Calculated properties

| Compound | Symmetry | Method | Result |
|---|---|---|---|
| Sc2Ni2Sn | P4/mbm | DFT (r2SCAN) | mean net atomic charge of Sc from Bader analysis 1.52 e; mean net atomic charge of Ni from Bader analysis -1.15 e; mean net atomic charge of Sn from Bader analysis -0.73 e |
| orthorhombic LaFe₂AmO₆ | Pmn2₁, No. 31 | r²SCAN+U | nearest-neighbour bond length d(Fe–O) 2.00 angstrom; nearest-neighbour bond length d(Am–O) 2.34 angstrom; nearest-neighbour bond length d(La–O) 2.42 angstrom |
| tetragonal MgAu₇ | I4/mmm, No. 139 | DFT (r2SCAN) | NN Au–Au separation 2.89 angstrom; nearest-neighbour bond length d(Mg–Au) 2.89 angstrom |
| monoclinic YbV₄O₈ | P2₁/c, No. 14 | hybrid DFT (HSE06) | calculated smallest direct gap 1.43 eV |
| YBi2TaO7 | Imma | DFT (r2SCAN) | ΔE_hull 76 meV/atom; cohesive energy E_c 5.77 eV per atom; crystal density 8.43 g/cm3; ΔE_f with SOC -2.355 eV per atom |
| HfRh2Al5 | I4/mmm | DFT (r2SCAN) | unscreened plasma frequency 3.59 eV; rms band velocity at the Fermi level 3.83 ×10⁵ m/s; λ × ρ_0 16.7 ×10⁻¹⁶ Ω m²; plasma frequency along the direction where it is lowest 2.64 eV; largest intraband plasma frequency 3.98 eV; resistivity × MFP along the best axis 14.0 ×10⁻¹⁶ Ω m² |
| Y4MgSe7 | Cm | r²SCAN + spin-orbit coupling | valence-band spin-splitting energy 0.00 meV; k-linear spin-splitting coefficient of the valence band 0.05 eV Å; conduction band spin-splitting energy 0.00 meV |
| monoclinic Ag₃IrF₆ | P2₁/c, No. 14 | DFT (r2SCAN) | energy separation between the two highest valence bands 0.00 eV |